{"compound": "ordered Hf0.5Ti0.5Nb4", "space_group": "#65", "system": "+4.5% biaxial strain in the (010) plane", "method": "DFT (PBEsol)", "calculated band gap Eg [eV]": 0.0}
{"compound": "CdHgZn2Se4", "space_group": "P-42m", "method": "GW (G0W0 from PBEsol)", "calculated band gap Eg [eV]": 1.0}
{"compound": "YPdZnGe2", "space_group": "I-4m2", "system": "on the lattice of YPdZnSi2", "method": "hybrid DFT (HSE06)", "calculated band gap Eg [eV]": 0.0}
{"compound": "ZrTaC", "space_group": "#160", "method": "DFT (r2SCAN)", "calculated band gap Eg [eV]": 0.0}
{"compound": "ScGa2AlN4", "space_group": "Cmmm", "system": "+3% biaxial strain in the (010) plane", "method": "evGW0@r2SCAN", "calculated band gap Eg [eV]": 1.4}
{"compound": "Cd2SiGePSbAs2", "space_group": "#1", "method": "hybrid DFT (HSE06)", "calculated band gap Eg [eV]": 1.0}
{"compound": "Ga2SbSe4", "space_group": "#87", "system": "on the lattice of Ga2SbS4", "method": "hybrid DFT (HSE06)", "calculated band gap Eg [eV]": 0.0}
{"compound": "FrScS2", "space_group": "#194", "method": "AM05+SOC", "calculated band gap Eg [eV]": 1.5}
{"compound": "K2Li2PtO4", "space_group": "C2/m", "method": "mBEEF", "calculated band gap Eg [eV]": 1.6}
{"compound": "YSc2InN4", "space_group": "Pmmm", "method": "HSEsol", "calculated band gap Eg [eV]": 1.6}
{"compound": "SbInSe2Te", "space_group": "#8", "system": "on the lattice of SbGaSe2Te", "method": "HSE12", "calculated band gap Eg [eV]": 0.6}
{"compound": "Li2AlInSeS3", "space_group": "#1", "method": "DD-RSH-CAM", "calculated band gap Eg [eV]": 4.5}
{"compound": "Rb2MnCl5Br", "space_group": "#107", "method": "hybrid DFT (HSE06)", "calculated band gap Eg [eV]": 1.5}
{"compound": "NaLiNb2O6", "space_group": "#146", "method": "DFT (PBEsol)", "calculated band gap Eg [eV]": 4.0}
{"compound": "CuAuZnGeSe4", "space_group": "#82", "method": "BEEF-vdW", "calculated band gap Eg [eV]": 0.0}
{"compound": "Au3Ag2", "space_group": "#139", "method": "mBEEF", "calculated band gap Eg [eV]": 0.0}